GGA-PBEsol predicts that Pd2Au3In2Sb3 (P2/m) has an enthalpy of formation of -0.13 eV/atom. BLYP gives Cu5NiSn2 (Pmm2) an enthalpy of formation of 0.11 eV/atom. PET-OMat-S (machine-learned potential) predicts that Ac₃Si (P6₃/mmc) has an enthalpy of formation of -0.05 eV/atom. DFT-LDA predicts that Sc₂MgO₄ (I4/mmm) (remark: doubtful: it includes the strain energy of another functional's geometry) has an enthalpy of formation of -3.22 eV/atom. optB88-vdW gives NiPtCo (P3m1) (remark: doubtful: it includes the strain energy of another functional's geometry) an enthalpy of formation of 0.05 eV/atom. SevenNet-l3i5 (machine-learned potential) predicts that Sc₂CO (R3m) has an enthalpy of formation of -1.62 eV/atom. GGA-PBE predicts that Hf2S2SeTe (P3m1) (remark: doubtful: it includes the strain energy of another functional's geometry) has an enthalpy of formation of -1.19 eV/atom. SevenNet-l3i5 (machine-learned potential) gives ZrNbP (Pnma) an enthalpy of formation of -0.86 eV/atom. GGA-PBE gives SiGeO₄ (P4̄2₁m) (remark: doubtful: it includes the strain energy of another functional's geometry) an enthalpy of formation of -2.09 eV/atom. RPBE gives Na₆CS (P6̄m2) (remark: doubtful: it includes the strain energy of another functional's geometry) an enthalpy of formation of 0.16 eV/atom. PET-OMat-S (machine-learned potential) gives RuGe (P63/mmc) (started as NiAs type) an enthalpy of formation of -0.11 eV/atom. GGA-PBE gives NaH (Fm3̄m) an enthalpy of formation of -0.19 eV/atom. As measured, it has a formation enthalpy of -0.297 eV/atom (rock-salt, 298 K).